Simulation summary

Within MS-PBEl, a substitutional Bi impurity at the Mg site (11-fold site) in β′-Mg₉Si₅ (1 of 18 replaced) (remark: doubtful: it includes the strain energy of another functional's geometry) is found to have a substitutional energy of 1.37 eV.

A substitutional Zn impurity at the Al site in Al₂Ga₂Rh₃ (R-3m) (1 of 8 replaced) was studied in r²SCAN+SOC (remark: doubtful: it includes the strain energy of another functional's geometry), where its substitutional energy equals 1.13 eV.

Within BLYP, a substitutional Pb impurity at the Ge site (site 2 of 13) in ordered Ge₆.₅Si₀.₅C (P1) (1 of 26 replaced) (remark: doubtful: it includes the strain energy of another functional's geometry) is found to have a substitutional energy of 0.26 eV.

Within MACE-MPA-0 (machine-learned potential), a substitutional Al impurity at the As site (next to 6 Cr and 3 Ti) in CrTiAs (P-62m) (1 of 9 replaced) is found to have a substitutional energy of 1.71 eV.

A substitutional Pb impurity at the Si site (site 1 of 3) in Ir₃Y₂Si₅ (C2/c) (1 of 20 replaced) was studied in optPBE-vdW (remark: doubtful: it includes the strain energy of another functional's geometry), where its substitutional energy equals 2.79 eV.

Bi substituting for V in SrVO3 (P21/m) (1 in 6) was studied in DFT-r2SCAN, where its substitutional energy equals 5.23 eV.

A substitutional Ru impurity at the Ir site (site 2 of 3) in Ir₄La₂MgSi₃ (C222) (1 of 12 replaced) was studied in MACE-MPA-0 (machine-learned potential), where its substitutional energy equals 0.36 eV.

Cu substituting for Pd in PdAgZn2 (P4/mmm) (1 in 8) was studied in SevenNet-l3i5 (machine-learned potential), where its substitutional energy equals 1.02 eV.

Within vdW-DF-C09, a substitutional Zn impurity at the Cu site (site 1 of 3) in Al₆Cu₃Ag (P3m1) (1 of 12 replaced) (remark: doubtful: it includes the strain energy of another functional's geometry) is found to have a substitutional energy of 0.89 eV.

A substitutional P impurity at the Se site (next to 2 Ta and 1 W) in WTaS₃Se (P1) (1 of 4 replaced) was studied in HSE06+D3(BJ) (remark: doubtful: it includes the strain energy of another functional's geometry), where its substitutional energy equals 1.75 eV.

Within DFT-HSE06, a substitutional Cl impurity at the Se site in Cd₄AsSe₂I (I-42m) (1 of 8 replaced) (remark: doubtful: it includes the strain energy of another functional's geometry) is found to have a substitutional energy of 0.70 eV.

A substitutional Zn impurity at the Al site (10-fold site) in delta-Al₃FeSi₂ (Pbcn) (1 of 12 replaced) was studied in DFT-HSE06 (remark: doubtful: it includes the strain energy of another functional's geometry), where its substitutional energy equals 0.47 eV.

A substitutional Ga impurity at the W site in scheelite-type WBaO₄ (I4₁/a) (1 of 8 replaced) was studied in DFT-r2SCAN, where its substitutional energy equals 9.38 eV.

Within SevenNet-0 (machine-learned potential), a substitutional Y impurity at the Ba site (8-fold site) in Sn₂Zn₂Ba₃ (C2/m) (1 of 12 replaced) is found to have a substitutional energy of 0.22 eV.

A substitutional Ge impurity at the Si site in zircon (ZrSiO₄) (1 of 6 replaced) was studied in PET-OMat-S (machine-learned potential), where its substitutional energy equals 3.72 eV.

Within r²SCAN+SOC, a substitutional Se impurity at the N site in GaInSc₄N₂ (P-6m2) (1 of 8 replaced) is found to have a substitutional energy of 2.28 eV.

A substitutional Al impurity at the Tl site in Tl₂PdBr₂Cl₄ (I4/mmm) (1 of 8 replaced) was studied in DFT-PBEsol, where its substitutional energy equals -0.40 eV.

Within DFT-HSE06, a substitutional Si impurity at the In site (site 1 of 2) in InZn₃CuS₅ (P1) (1 of 4 replaced) is found to have a substitutional energy of 2.03 eV.

Within DFT (LDA), a substitutional Ge impurity at the Sb site in ordered ScAs₀.₅Sb₀.₅ (R-3m) (1 of 7 replaced) (remark: doubtful: it includes the strain energy of another functional's geometry) is found to have a substitutional energy of 0.69 eV.

A substitutional Ag impurity at the Hg site (site 2 of 4) in Hg₄Cd₃Te₇ (Cm) (1 of 8 replaced) was studied in DFT-HSE06 (remark: doubtful: it includes the strain energy of another functional's geometry), where its substitutional energy equals 0.81 eV.

Within DFT-HSE06, a substitutional Co impurity at the Ta site (10-fold site) in Ta₂Si (Pnma) (1 of 16 replaced) is found to have a substitutional energy of 1.00 eV.

Within DFT-PBEsol, a substitutional Ga impurity at the Pb site (site 2 of 3) in CdPb₆Te₇ (I4/mmm) (1 of 12 replaced) is found to have a substitutional energy of 0.82 eV.

Within DFT-HSE06, a substitutional Br impurity at the Te site in InCuSTe (Cc) (1 of 8 replaced) is found to have a substitutional energy of 0.73 eV.

Within DFT-HSE06, a substitutional Pb impurity at the Zn site in ZnGeO₃ ilmenite (1 of 8 replaced) (remark: doubtful: it includes the strain energy of another functional's geometry) is found to have a substitutional energy of 3.11 eV.

A substitutional Sb impurity at the Sn site in Sn₃La₄ (I-43d) (1 of 12 replaced) was studied in DFT-r2SCAN, where its substitutional energy equals -0.95 eV.

Sc substituting for Co in C15 TiCo2 (Fd-3m) (1 in 16) was studied in r²SCAN+rVV10 (remark: doubtful: it includes the strain energy of another functional's geometry), where its substitutional energy equals 1.19 eV.

A substitutional Si impurity at the P site in Cu₄CaP₂ (R-3m) (1 of 8 replaced) was studied in DFT-PBEsol, where its substitutional energy equals 0.70 eV.

A substitutional Ga impurity at the In site (4-fold site) in In₂Pt₂Sr (P-1) (1 of 12 replaced) was studied in DFT-PBEsol, where its substitutional energy equals -0.20 eV.

Within r²SCAN+SOC, Cl substituting for S (site 2 of 2) in Sc6Se2S3 (C2/m) (1 in 9) is found to have a substitutional energy of 1.87 eV.

Within PET-OMat-S (machine-learned potential), Ga substituting for Nb (7-fold site) in Nb5Se4 (I4/m) (1 in 15) is found to have a substitutional energy of 1.38 eV.

Within PET-OMat-S (machine-learned potential), a substitutional Pb impurity at the Zn site in sphalerite (ZnS) (1 of 16 replaced) is found to have a substitutional energy of 1.75 eV.

A substitutional Sc impurity at the La site (3-fold site) in LaB₂C (R-3m) (1 of 6 replaced) was studied in DFT-PBEsol, where its substitutional energy equals 0.13 eV.